{"compound": "a (110) superlattice of perovskite BaTiO3 and BaZrO3", "system": "3 and 1 cation planes in turn, stress-free", "method": "HSE06 on r2SCAN+rVV10 geometries", "remark": "not checked against measurements", "formation energy relative to 0.75 perovskite BaTiO₃ + 0.25 perovskite BaZrO₃ [meV per formula unit]": 10.9}